According to HSE06, Sb on N's site in wurtzite AlN in P63mc (in its lowest form at each charge) (remark: not checked against measurements) has a (2+/+) thermodynamic transition level above the valence band edge of 1.38 eV, a rate of change with pressure of ET − EV for the (+2/+1) level of 7 meV/GPa and a rate of change with pressure of EC − ET for the (+2/+1) level of 37 meV/GPa.
According to DD-RSH-CAM + a hydrogenic model with r2SCAN's band mass, a Na interstitial defect in rutile tin(IV) oxide (remark: a lower state may be missing; the host's gap may be too wide; this method missed its lab check) has a (+/0) thermodynamic transition level above the valence band edge of 4.12 eV and a (+/0) thermodynamic transition level below the conduction band edge of 0.03 eV.
At the r2SCAN+rVV10 level, W on Se's site in free-standing monolayer WSe2 (2H) under 4% biaxial tension (remark: such values missed their lab check) shows a (0/-) thermodynamic transition level above the valence band edge of 1.19 eV, a (0/-) thermodynamic transition level below the conduction band edge of -0.08 eV and a vacuum-aligned ε(0/-1) of -4.21 eV.
According to r2SCAN with HSE06 band edges, a Cr interstitial defect in bixbyite scandium sesquioxide (remark: a lower state may be missing; less sure for a partly filled d or f shell; an unsure finite-size correction; a charge may not be stable; the host's gap may be too narrow) has a (3+/2+) thermodynamic transition level above the valence band edge of 3.19 eV and a (3+/2+) thermodynamic transition level below the conduction band edge of 2.50 eV.
According to HSE06, interstitial Ir in β-Si3N4 in P63/m (net spin 2 μB at charge +1 and 1 μB at charge 0) has a (+/0) thermodynamic transition level above the valence band edge of 3.12 eV and a (+/0) thermodynamic transition level below the conduction band edge of 2.65 eV.
According to HSE06, a Cu substitutional on Hf in monoclinic hafnium(IV) oxide in P2₁/c (total magnetic moment 2 μB for q = +1 and 1 μB for q = 0) (remark: the same atoms are lower as another defect; the spin is unsure; the host itself traps this carrier about as well) has a (+/0) thermodynamic transition level above the valence band edge of 0.35 eV and a (+/0) thermodynamic transition level below the conduction band edge of 5.37 eV.
At the PBEsol on r2SCAN geometries level, an extra Mo atom in phosphosilicate glass with one P to eight Si (mean over cells' lowest sites) (remark: not checked against measurements; the glass is a bond-switching model) shows a (3+/2+) thermodynamic transition level above the valence band edge of 0.74 eV and a (2+/0) thermodynamic transition level above the valence band edge of 1.52 eV.
At the rev-vdW-DF2 level, a 4% biaxially stretched free-standing 2H-MoS₂ monolayer containing one sulfur monovacancy (remark: such values missed their lab check) shows a (+/0) thermodynamic transition level above the valence band edge of -0.82 eV, a (+/0) thermodynamic transition level below the conduction band edge of 1.72 eV, a vacuum-aligned ε(+1/0) of -6.76 eV, a (0/-) thermodynamic transition level above the valence band edge of 1.07 eV, a (0/-) thermodynamic transition level below the conduction band edge of -0.17 eV and a vacuum-aligned ε(0/-1) of -4.87 eV.